{"formula": "a 2-atom Al cluster on bare RuO2(110)", "xc": "PBEsol", "remark": "the slab's magnetism may be an artefact; the same calculation in r2SCAN+rVV10 missed its lab check; reactions weren't searched for, so a lower one may exist", "ΔE (surface-bond-breaking vs lowest-energy intact configuration) [eV]": -0.50}